Calculations on the reaction [C4H10O3P]* + Ru(tmm)(CO)3 → [C4H10O3P]Ru(tmm)(CO)2* + CO (Ru(tmm)(CO)3 = tricarbonyl(trimethylenemethane)ruthenium) at a full inhibitor layer of butylphosphonic acid (bound by BuPO3H2 + OH* → PC4H10O3* + H2O; 3.4 per nm²) on amorphous SiO2 with 4.1 OH per nm² (1.45 nm² cell, gas at 10 Pa) with transition-state theory on r²SCAN+rVV10 (remark: not checked against measurements; an unconfirmed saddle; one patch of a glass that a learned potential made; the slab has a lower form; with estimated vibrations) yield an Arrhenius parameter E$_a$ for the rate constant from the adsorbed state at 250 °C of 1.78 eV, a log10 of the frequency factor for reaction of the adsorbed molecule in s⁻¹ at 250 °C of 11.9, a log k (base 10, k in s⁻¹) for the surface reaction from the adsorbed state at 250 °C of -5.2, a base-10 logarithm of the reverse rate coefficient in s⁻¹ at 250 °C of 7.3 and a log10 of the reactive uptake coefficient at 250 °C of -17.5.